1. InGa2N3 in P3m1: PW91 hole effective mass mh* harmonically averaged over directions 0.340 m_e
2. ordered Sn0.2Si0.8C in P3m1, trigonal: DFT (PBEsol) hole effective mass mh* harmonically averaged over directions 0.601 m_e, G_VRH 151.3 GPa, VRH Young's modulus 361.6 GPa, C11 424.3 GPa, C12 98.08 GPa
3. HfO8Si2Zr in I-4, tetragonal: GLLB-SC hole effective mass mh* harmonically averaged over directions 1.461 m_e
4. I6RbSn2Tl in P4/mmm, tetragonal: DFT (PBE) hole effective mass mh* harmonically averaged over directions 0.045 m_e